Simulation summary

We ran DFT-r2SCAN on copper at a Σ5 (001) twist boundary in body-centered cubic molybdenum (on Mo sites, solute coverage 1.01 atoms/nm²) and found that its shortest Cu–Mo interatomic distance is 2.53 Å, its Cu solute Bader net charge is -0.55 e and its solute-induced expansion normal to the boundary (relative to the clean boundary) is -0.03 Å.